Calculated properties

the surface step AlH(CH$_3$)$_2$(ads) → AlH(CH$_3$)(ads) + CH$_3$(ads) on Al/Ni-terminated NiAl(110) with a preadsorbed CH$_3$ coverage of 7.5 nm⁻² (in-plane cell area 0.94 nm²) was studied in harmonic transition-state theory on optB88-vdW//rev-vdW-DF2 (remark: the same calculation in rev-vdW-DF2 missed its lab check on clean surfaces' barriers; the layer rearranges into a lower form than its reference; an adsorbed state may be short-lived; the barrier may be far too high, as the path may not begin at the reactant's lowest pose; counts from the reactant's rearranged layer; the top may be too high, as its layer is in a higher form than the reactant's), where its log10 of the forward rate constant in s⁻¹ (200 °C) equals 5.7, its log10 of the forward rate constant in s⁻¹ (300 °C) equals 7.0 and its log10 of the forward rate constant in s⁻¹ (400 °C) equals 7.8.

Substitutional Ti on the Hf site neighboring a Hf vacancy in tetragonal HfSiO$_4$ (No. 141) (lowest formation energy configuration for each q) was studied in HSE06 (remark: not checked against measurements), where its lowest principal value of the elastic dipole (positive if it expands the crystal) (charge 0) equals -10.0 eV, its middle principal value of the elastic dipole (positive if it expands the crystal) (charge 0) equals -2.3 eV and its highest principal value of the elastic dipole (positive if it expands the crystal) (charge 0) equals 1.9 eV.

Within harmonic transition-state theory on RPBE//rev-vdW-DF2, the reaction Rh(acac)(CO)2* + O* → Rh(CO)2* + CH3C(O)2CHC(CH3)O* on Rh(100) (acac: acetylacetonate) (remark: only an estimate, as no saddle converged) is found to have a log10 of the forward rate constant in s⁻¹ (200 °C, per site at unit coverages) of -13.6, a log10 of the forward rate constant in s⁻¹ (300 °C, per site at unit coverages) of -9.0, a log10 of the forward rate constant in s⁻¹ (400 °C, per site at unit coverages) of -5.7 and a log10 of the backward rate constant in s⁻¹ (300 °C, per site at unit coverages) of -4.1.

rutile-structured TiO$_2$ with 2 lanthanum substituted for titanium and 1 missing oxygen atom per 8 formula units (lowest-energy configuration found, (101) film coherently strained to MoO$_2$, space group P1, ideal rutile axes) was studied in PBEsol (remark: not checked against measurements; the rutile cell is probably only metastable; the rutile cell is partly reconstructed; for one orientation of the dopants; the film keeps a shear from its dopants' order; undoped rutile TiO2 comes out much too soft; includes local shifts around the defects), where its ionic polarization from formal charges equals 10.0 μC/cm².

Interstitial Cu in orthorhombic ordered Mg$_{0.5}$Zn$_{0.5}$O (No. 26) (alloy with ordered site occupancies) was studied in r2SCAN (remark: the spin is unsure; a lower state may be missing), where its unpaired electrons (charge +2) equals 1, its unpaired electrons (charge +1) equals 0.0 and its local moment on the Cu atom (charge +2, in its PAW sphere) equals 0.59 μB.

the reaction HCOOH* → HCO* + OH* on Ir(111) precovered with 1.9 (Cp) per nm² (1.61 nm² cell) was studied in r2SCAN+rVV10//rev-vdW-DF2 (remark: not checked against measurements; the layer has a lower arrangement that the search missed), where its reaction energy (each species adsorbed separately) equals -0.12 eV.

Within r2SCAN on HSE06 geometries, substitutional Ga on the Al site neighboring substitutional Hf on the Al site in wurtzite AlN (q = 0, S = 1/2, approximately C1 symmetry) is found to have a net spin on all the Al atoms of 0.34 electrons, a net spin on all the Ga atoms of 0.01 electrons, a net spin on all the Hf atoms of 0.31 electrons and a net spin on all the N atoms of 0.34 electrons.

an isolated Au adatom on single-layer hexagonal BN was studied in transition-state theory on HSE06//r2SCAN+rVV10 (remark: the same calculation in r2SCAN+rVV10 missed its lab check on barriers; the prefactor is assumed, and may be tenfold off; only a scale, as the barrier is under 3 kT), where its rate per path of hopping in the easiest direction (25 °C) equals 3.3e+12 s⁻¹, its rate per path of hopping in the easiest direction (100 °C) equals 4.7e+12 s⁻¹, its rate per path of hopping in the easiest direction (250 °C) equals 7.6e+12 s⁻¹ and its rate per path of hopping in the easiest direction (400 °C) equals 1.1e+13 s⁻¹.

Within r2SCAN+rVV10, the etch reaction ScF3(s) + H2O(g) → ScF2(OH)(g) + HF(g) of ScF$_3$ (bulk) (Pm-3m) is found to have an overall reaction energy per atom removed of 4.36 eV.

Within r2SCAN, an O atom (bonded to 2 In and 1 Ga; to 3 In and 1 Ga without the defect; 2.37 Å from the defect) at an O vacancy (charge +2; the missing O was bonded to 2 In and 1 Ga; nearest metals Ga at 2.1 Å, In at 2.4 Å, In at 2.4 Å, Zn at 2.9 Å and In at 3.5 Å) in a-InGaZnO (In:Ga:Zn = 10:1:1) (remark: not checked against measurements; a learned potential made the glass; without the cell's charged background, about 0.2 eV higher per unit of positive charge; with the core hole its sign may differ) is found to have an initial-state O 1s binding-energy shift (relative to its element's mean in the defect-free film) of 0.26 eV and an initial-state O 1s binding-energy shift (relative to the same atom without the defect) of 0.43 eV.

Within TASK, interstitial C near the interface of SiO2 on 4H-SiC(1-100) (1.1 Å into the amorphous SiO2 from interface 1, bonded to 1 C + 1 O at charge +2, bonded to 1 O at charge -2) (remark: one site in one model; shallow levels aren't counted; includes a wider rearrangement of the stack; its rebonding leaves an atom further out short of a bond) is found to have a stable charge with the Fermi level at the VBM of 4H-SiC of 1 e and a stable charge with the Fermi level at the CBM of 4H-SiC of -1 e.

An O atom (bonded to 2 In and 1 Ga; 2.90 Å from the defect) at an O vacancy holding one H (charge +1; as H on metal; the missing O was bonded to 2 In and 1 Ga; nearest metals Ga at 1.9 Å, In at 2.1 Å, In at 2.7 Å, In at 3.3 Å and In at 3.5 Å) in amorphous In-Ga-O with In:Ga = 2:1 was studied in LAK on r2SCAN geometries (remark: such values missed their lab check; a learned potential made the glass), where its quadrupole coupling C_Q of ¹⁷O equals 4.32 MHz.

cubic CoFe (No. 221) ([111] tensile deformation with full transverse and shear relaxation) was studied in PBEsol, where its stiffness of the softest long-wavelength acoustic wave (at 12.5% tensile strain) equals 27.1 GPa and its stiffness of the softest long-wavelength acoustic wave (at 17.5% tensile strain) equals 15.6 GPa.

Substitutional As on the Zr site in monoclinic ZrO$_2$ (total magnetic moment 1 μB for q = 0 and 0 μB for q = -1) was studied in HSE06 (remark: one charge is never the lowest (negative U); such values missed their lab check), where its emission width at 0 K (electron capture at charge 0) equals 0.62 eV.

a Si vacancy near the interface between SiO$_2$ and relaxed Si$_{0.5}$Ge$_{0.5}$(001) (1.8 Å into the Si0.5Ge0.5 from interface 2, at a site bonded to 1 Ge + 1 O + 2 Si) was studied in HSE06 (remark: one site in one model; the defect moves or rebonds away from this site), where its net spin moment (charge state +2) equals 0.00 μB and its shortest distance across the vacancy, O-Si (charge state +2) equals 1.67 Å.

Within PBEsol on r2SCAN+rVV10 geometries, a (001) superlattice of anatase TiO2 and SnO2 (2 and 1 cation planes in turn, stress-free, space group I41/amd, the ideal anatase cell's axes a ≤ b) (remark: this method missed its lab check) is found to have an optical permittivity along a of 5.87, an optical permittivity along b of 5.87 and an optical permittivity along c of 5.44.